DFT results

- RhPt6Au (P4/mmm, No. 123): r²SCAN-L N(E) within ~0.4 eV of EF 1.479 states/eV per atom
- ZnInNO (Pmc2_1, No. 26): HSE06 hybrid DFT volume per atom 13.7 Å³/atom
- MnN (I4/m, No. 87), (110) surface, 15.8 Å thick film: HSE06 hybrid DFT work function 5.57 eV
- Na2YbCdSb2 (Pmc21): PBEsol0 calculated widest gap in the density of states around EF 1.421 eV, calculated energy gap between occupied and unoccupied states 1.421 eV
- Zr3Co2PtAl3 (P-62m): MACE-MPA-0 (machine-learned potential) softest optical mode frequency at q = 0 (negative if unstable) 92.89 cm-1
- Sc4TaNb3O16 (C2, No. 5): HSE06 hybrid DFT onset of the high-absorption region (α ≥ 10/μm) 5.262 eV, spectral reflectance at 589 nm 13.98 %, n at 589 nm 2.195, optical constant k at λ = 589 nm 0.000, n at 193 nm 2.866, optical constant k at λ = 193 nm 1.049
- ordered BaIn0.5Ga3.5 (P-4m2, No. 115), neutral Ga vacancy (VGa) (site 4 of 5), supercell of 30 atoms: r²SCAN+rVV10+SOC N(E) within ~0.4 eV of EF 0.304 states/eV per atom
- Mo6IrPt (Pm-3, No. 200), neutral antisite Ir on the Pt sublattice (IrPt), vs. pure elements, 32 atoms/cell: PET-OMat-S (machine-learned potential) formation enthalpy 0.03 eV
- NiNbO4 (C2/m), (001) surface, 12.2 Å film: HSE06 hybrid DFT (remark: doubtful: it includes the strain energy of another functional's geometry) surface formation energy -0.18 J/m²
- TaWMo2 (Immm, No. 71), (010) surface, 4.5 Å thick film: rMS-RPBEl work function 4.40 eV
- 1T-VS2: optPBE-vdW N(E) within ~0.4 eV of EF 0.626 states/eV per atom, spin polarisation in the vicinity of the Fermi level 11.05 %, maximum spin magnetic moment on a single atom 0.592 μB
- FeRh2In (Fm-3m), (110) surface, 6.5 Å film: DFT (PBEsol) work function 4.72 eV
- MgMoN2 (P63/mmc), Se substituting for N, 1 in 16: TASK calculated energy gap between occupied and unoccupied states 0.000 eV
- Ba2MgSi2O7 (P-421m): r2SCAN meta-GGA conduction-band effective mass 0.48 mₑ
- VW2GeSi5 (I4mm, No. 107), Ta-on-vanadium substitution (Ta_V), 1 in every 4 substituted: optB86b-vdW (remark: doubtful: it includes the strain energy of another functional's geometry) energy of substitution 0.16 eV
- LaPtGa3 (I4mm), (100) surface, 8.7 Å film: HISS calculated energy band gap 0.00 eV